Calculated properties

When a surface Al atom (bonded to 5 O, and to N of the adsorbate; 1.9 Å below the adsorbate-free surface's top heavy atom) beside intact adsorbed tBuNH2 on am-Al2O3 with a surface OH concentration of 7.2 per nm² (surface coverage 0.90 nm⁻²) is calculated with HSE06 ΔSCF on r2SCAN+rVV10 geometries (remark: one small patch, and a learned potential made the glass; the surface is metastable, as it has a lower form), the ΔEB(Al 2p3/2) relative to the substrate line is 0.65 eV.